| compound | symmetry | system | theory | computed band gap [eV] | experimental value |
|---|---|---|---|---|---|
| AgCu₄(110) slab | No. 129 | film 7.6 angstroms in thickness | DFT-HSE06 | 0.0 | - |
| HfZr₃Nb | - | (010)-cut slab, thickness ≈ 14 Å, indices referred to the ordered cell, Ti substituted for the outermost Zr | HSE03 | 0.0 | - |
| Cs₂BaI₄(010) slab | No. 12 | film 10.1 angstroms in thickness | DFT-HSE06 | 4.5 | - |
| TaMo₆(112̄0) slab | No. 148 | film 5.9 angstroms in thickness | DFT-HSE06 | 0.0 | - |
| Fe₅CoAu₂N₂ | No. 139 | - | DFT-PBEsol | 0.0 | - |
| Y₂GeCl₂ | No. 164 | - | r²SCAN+rVV10 | 0.2 | - |
| SiTe (silicon monotelluride) | No. 36 | freestanding sheet, 2-layer stack | HISS+SOC | 1.4 | bulk SiTe (amorphous): optical gap 1.24 eV (mobility edge to mobility edge transition, pump-probe reflectivity) |
| AlB2-type uranium diboride | - | - | HISS | 0.0 | band gap 0 eV (a metal, no gap) |
| SrNbO₃(001) slab | No. 62 | film 8.5 angstroms in thickness | DFT-HSE06 | 0.0 | - |
| BeMg₂TeSeS | No. 8 | - | MGGAC | 3.0 | - |
| HfTiSi | - | (101)-cut slab, thickness ≈ 10 Å, indices referred to the ordered cell, Zr substituted for the outermost Ti | DFT-HSE06 | 0.0 | - |
| CaRh₂GeP | No. 107 | - | BEEF-vdW | 0.0 | - |
| W2S3Te | P2/m | sheet, 1 layer | HISS | 2.2 | - |
| Ti2PdS6 | P-1 | sheet, 3 layers | HSE12 | 1.4 | - |
| La₂Pd₆Al(101̄0) slab | No. 164 | film 19.8 angstroms in thickness | DFT-HSE06 | 0.0 | - |
| MoNiP | No. 189 | - | BEEF-vdW | 0.0 | band gap 0 eV (Fe2P type, a metal, no gap) |
| PdSnSe₃ | No. 11 | freestanding sheet, 2-layer stack | v2-sregTM | 0.0 | - |
| YGe | Pnma | (100) surface, 15.8 Å film | DFT-PBEsol | 0.0 | bulk YGe (Cmcm): band gap 0 eV (metallic, no gap) |
| MnFe₆Al₅(010) slab | No. 65 | film 12.0 angstroms in thickness | PBEsol+DMFT | 0.0 | - |
| PdCu₂Al | No. 216 | - | vdW-DF-cx | 0.0 | - |
| BaBiS₂F(100) slab | No. 129 | film 10.3 angstroms in thickness | HISS | 0.4 | - |
| MgAg₈Sn₂(110) slab | No. 12 | film 3.9 angstroms in thickness | vdW-DF2 | 0.0 | - |
| MgAgBi | - | (110)-cut slab, approximately 12 Å thick, with Hg on the outermost Ag sites | BEEF-vdW | 0.0 | - |
| Pd₃PtP₂Te₆ | No. 164 | - | optB88-vdW | 0.0 | - |
| WMo₂STe₅ | No. 8 | - | DFT-HSE06 | 1.2 | - |
| Ba₂SrS₃ | No. 71 | - | DFT-HSE06 | 3.2 | - |
| Sc₄ZnC₂Bi | No. 187 | - | DFT-HSE06 | 0.0 | - |
| MgBiS₂Br | - | (100)-cut slab, thickness ≈ 13 Å, indices referred to the ordered cell, La substituted for the outermost Bi | DFT-HSE06 | 2.2 | - |
| HfTiSnS6 | R3 | - | HSE06+D3(BJ) | 1.0 | - |
| NaSrBi | - | (101̄0)-cut slab, thickness ≈ 7 Å, indices referred to the ordered cell, Ba substituted for the outermost Sr | HISS+SOC | 0.5 | - |
| CaBi2O6 | P-31m | - | DFT (LDA) | 1.3 | - |
| Zr₃B₄(100) slab | No. 71 | film 8.0 angstroms in thickness | HSEsol | 0.0 | - |